Calculated properties

Compound	Symmetry	Case	Method	Remark	Result
Ir$_{2}$FeCr	P2/m	2 + 2 superlattice	TM	doubtful	net magnetic moment 0.32 μB/atom
GaCoFeMn	I$\bar{4}$m2	3 + 3 superlattice	DFT-r2SCAN	-	density of states within about 0.4 eV of the Fermi level 0.578 states/eV per atom; spin polarisation near the Fermi level -35.22 %; largest spin moment on one atom 3.695 μB
Sb$_{2}$SSe$_{2}$	-	2D sheet, two layers, turned 180°, Se over Se	HSE06+D3	-	lattice constant a 3.953 Å; mean distance to the nearest neighbour 2.786 Å; height between the outermost atoms 16.98 Å; spacing of the two layers' centres 10.35 Å
ordered PtPdSi$_{0.5}$Ge$_{0.5}$	P4mm	1 + 1 superlattice	PET-OMat-S (machine-learned potential)	-	formation energy -0.54 eV/atom